Computed values

[RPBE ΔSCF on r2SCAN+rVV10 geometries] clean Rh(111) surface, Al atom (bonded to 3 C, and to 3 Rh of the surface) of intact adsorbed AlMe3, surface coverage 1.01 nm⁻² (remark: its lab check passed, but had no case like this; its calibration, in a metal, may not carry over): Al 2p3/2 core-electron binding energy (CEBE) from E_F on a scale anchored to one measured line = 72.78 eV
[r2SCAN ΔSCF on r2SCAN+rVV10 geometries] bare NiAl(110) surface, surface Al atom (bonded to 6 Ni and 2 Al, and to N of the adsorbate; 0.3 Å above the adsorbate-free surface's top heavy atom) beside intact adsorbed NMe3, surface coverage 1.08 nm⁻² (remark: its lab check passed, but had no case like this; its calibration, in a metal, may not carry over): Al 2p3/2 core-electron binding energy (CEBE) from E_F on a scale anchored to one measured line = 72.71 eV